Task: estimate the r²SCAN result for AlTi5 in P-6m2 (at 10 GPa).
Answer: average volume per atom 16 A^3/atom

Task: estimate the PBEsol result for GaIr2Mg in P4/mmm, no. 123 (+1.5% biaxial strain parallel to (100), zero out-of-plane strain) (remark: without LO-TO splitting).
Answer: highest-frequency Γ mode without LO–TO splitting 347 cm-1